Calculated properties

We ran r2SCAN meta-GGA on CsHf6Si10Te2 (space group #115) and found that its bulk modulus is 94 GPa.